Simulation summary

| formula | symmetry | theory | formation energy from the elements [eV/atom] |
|---|---|---|---|
| trigonal CuY₂S₃ | P-3m1, #164 | r2SCAN | -1.7 |